DFT results

Mg<sub>3</sub>SSe<sub>5</sub>Zn<sub>3</sub> [P3m1] | PBEsol | cell volume per atom: 24 A^3/atom
ordered Nb<sub>0.5</sub>Ta<sub>0.5</sub>P [P-6m2], -1% uniaxial strain along [1-100] | PET-OMAD-S (machine-learned potential) | cell volume per atom: 15 A^3/atom
AlInO3 [R3c], -4.5% uniaxial strain along [11-20] | MACE-MPA-0 (machine-learned potential) (remark: without LO-TO splitting) | ω<sub>max</sub>(Γ): 679 cm⁻¹
FeNbS4 [P-6m2] | PBEsol | magnetic moment per atom: 0.2 Bohr magnetons per atom